Task: estimate the r2SCAN+U result for AgCu3Ni4O12 (Im-3).
Answer: mean Bader charge (Ag) 0.97 e, mean Bader charge (Cu) 1.32 e, mean Bader charge (Ni) 1.51 e and mean Bader charge (O) -0.91 e